Computed values

Formula & Symmetry & Case & Functional & Remark & Result \\
\hline
reaction Mo(N(CH3)2)* + H* → Mo* + HN(CH3)2* on Si-terminated tetragonal MoSi2(112) & - & - & optB88-vdW//rev-vdW-DF2 & the same calculation in rev-vdW-DF2 missed its lab check; the saddle is only one stage's, and another may be higher; DFT didn't follow the whole path & activation barrier from the separately adsorbed reactants 1.50 eV \\
ion-pair production in the gas phase (e + GeClBr → GeBr⁺ + Cl⁻ + e) & - & - & CCSD(T)//ωB97X-D3(BJ) & not checked against measurements & thermochemical threshold energy at 0 K 7.75 eV \\
Si–H bond cleavage in Si(OH)F$_{2}$-H by OH⁻ in aqueous solution & - & 1 M etchant, 3 more waters treated explicitly, associative channel & ωB97M-V/C-PCM//B3LYP-D4 & this method missed its lab check & Gibbs energy of the product complex relative to the separated reactants (25 °C) -144.3 kJ/mol \\
amorphous InGaZnO$_{4}$ with 6.9 OH groups/nm² & - & Si atom (in H8NSi3; bonded to 2 H and N, and to O of the surface) of reacted trisilylamine (split into H8NSi3 (on O) and H (on Ga)), adsorbate coverage of 0.86 per nm² & PBEsol ΔSCF on r2SCAN+rVV10 geometries & not checked against measurements; one small patch, and a learned potential made the glass; the surface is metastable, as it has a lower form; other products may be lower & core-level Si 2p3/2 binding-energy shift (relative to Si bonded to 3 H and N in gaseous SiH3(NSi2H6)) -1.03 eV \\
EtSH adsorbed on amorphous Si2N2O with 1.7 NH2, 3.4 OH and 3.4 NH per nm² & - & coverage 0.85 per nm², intact & HSE06-D3//r2SCAN+rVV10 & not checked against measurements; one small patch, and a learned potential made the glass; the surface is metastable, as it has a lower form & adsorption energy (negative if bound) -0.63 eV \\
P at the (11-22)[1-100] symmetric tilt grain boundary in hcp Ru & - & one solute atom per 0.95 nm² & r²SCAN & this method missed its lab check & segregation energy from a substitutional site in bulk Ru (negative if bound) (most stable site) -0.64 eV \\
gas-phase DEA reaction TiFCl$_{3}$ + e⁻ → TiCl$_{3}$⁻ + F & - & - & r2SCAN-D4//ωB97X-D3(BJ) & not checked against measurements & thermochemical threshold energy at 0 K 3.93 eV \\
amorphous In-Ga-Zn oxide (In:Ga:Zn = 3:1:2) & - & In atom (bonded to 5 O at 2.06 to 2.37 Å), defect-free, quenched sample 5 & HSE06 on r2SCAN geometries & such values missed their lab check, which had only other elements; a learned potential made the glass & quadrupole coupling C_Q of ¹¹⁵In -180 MHz \\
beta-Si$_{3}$N$_{4}$ & P6$_{3}$/m, #176 & $\mathrm{Pt_{Si}}$, charge +1, spin 1/2, about Cs symmetry, nucleus: Si with 4 N at 1.72 to 1.75 Å, 2.98 Å from the atom with the most spin, mean of 2 alike & DD-PBE0 on HSE06 geometries & the isotropic part lacks core polarization & isotropic ²⁹Si hyperfine coupling a -6.06 MHz; axial ²⁹Si hyperfine coupling b (A∥ = a + 2b) -0.83 MHz \\
the gas-phase dissociative electron attachment e⁻ + Ir(C5Me5)(CO)2 → Ir(CO)2 + C5Me5⁻ & - & - & PBE0-D3(BJ)//ωB97X-D3(BJ) & not checked against measurements & thermochemical threshold energy at 0 K 2.95 eV \\
the aqueous oxidation of the Si-H bond of SiH2(SiH3)-H (a cluster model of silicon) by HO2⁻ & - & 3 further explicit waters, etchant at 1 mol/L, multistep oxidation & DLPNO-CCSD(T)/CBS//B3LYP-D4 plus ωB97M-V/SMD solvation & this method missed its lab check & Gibbs energy of the reactant complex relative to the separated reactants (25 °C) 29.7 kJ/mol; Gibbs energy of the first transition state relative to the separated reactants (Si-O forms, 25 °C) 34.0 kJ/mol; Gibbs energy of the intermediate relative to the separated reactants (adduct, 25 °C) 24.0 kJ/mol; Gibbs energy of the second transition state relative to the separated reactants (H-O forms, Si-H breaks, O-O breaks and H transfer, 25 °C) 70.5 kJ/mol; Gibbs energy of the product complex relative to the separated reactants (25 °C) -428.0 kJ/mol \\
reaction CH3C* → CH3* + C* on Si-terminated HfSi(210) (axes b < c < a) & - & - & r2SCAN+rVV10//rev-vdW-DF2 & the same calculation in rev-vdW-DF2 missed its lab check & activation barrier from the adsorbed reactant 2.12 eV \\
isolated GeO$_{2}$(001) slab of 3 cation planes built from the α-PbO$_{2}$-like Pbcn phase & - & Miller indices referred to a 4.3 × 5.3 × 4.8 Å cell, clean surface & r2SCAN+rVV10 & not checked against measurements & energy of the crystal that it was cut from relative to the bulk rutile (P42/mnm) phase 99.7 meV per cation \\
bixbyite Y$_{2}$O$_{3}$ & - & $\mathrm{Nb_{Y}}$, site 8a, first coordination shell 6 × O, average site–O distance 2.28 Å & DD-RSH-CAM & - & zero phonon line (hole capture at charge +1) 4.46 eV; relaxation energy (hole capture at charge +1) 1.20 eV; mean phonon energy (hole capture at charge +1) 72 meV; lower bound on the Huang Rhys factor (hole capture at charge +1) 16.7; classical barrier to nonradiative capture (hole capture at charge +1) 2.20 eV; emission peak if radiative (hole capture at charge +1) 3.26 eV \\
gaseous SnF2Cl & - & name: chlorodifluorotin & r2SCAN-D4//ωB97X-D3(BJ) & not checked against measurements & vertical ionization energy 10.48 eV; adiabatic ionization energy 9.62 eV; vertical electron affinity 3.26 eV; adiabatic electron affinity 3.98 eV; anion vertical detachment energy 4.36 eV \\
interstitial Ru in amorphous SiBCN containing 8% H & - & total charge +3, E$_{F}$ halfway between the band edges, sample mean over cells with the metal at each cell's lowest-energy site & r2SCAN+rVV10 on r2SCAN geometries & not checked against measurements; the glass is a bond-switching model; the guest binds to a flaw of the glass in some cells; the glass settled further in some cells; charge or spin leaves the guest in some cells & solution energy (against bulk Ru) 3.78 eV; solution energy (against a free Ru atom) -2.89 eV \\